DFT results

| compound | space group | system | functional | remark | A_iso(¹⁷⁷Hf) [MHz] | dipolar ¹⁷⁷Hf hyperfine coupling constant T (A∥ = a_iso + 2T) [MHz] |
|---|---|---|---|---|---|---|
| HfO2 | Pca21 | vacancy of Hf next to a vacancy of O, charge -1, spin 1/2, on the O site with 3 Hf at a mean 2.10 Å, about C1 symmetry, nucleus: Hf with 8 O at 2.05 to 2.71 Å, 2.71 Å from the atom with the most spin | DD-PBE0 on HSE06 geometries | this charge is never the stable one; the electron may be partly the host's own; the isotropic part lacks core polarization | -7.81 | -0.38 |